When an In atom (neighbours O at 2.02, 2.05, 2.15, 2.19 and 2.26 Å; nearest metal Ga at 2.88 Å) in amorphous InGaZnO₄ with a low mass density of 5.24 g cm⁻³ (quenched, defect-free, sample ID 6) is calculated with LAK ΔSCF on r2SCAN geometries (remark: not checked against measurements; a learned potential made the glass), the In 3d binding energy relative to the average for indium in the defect-free film is 0.24 eV.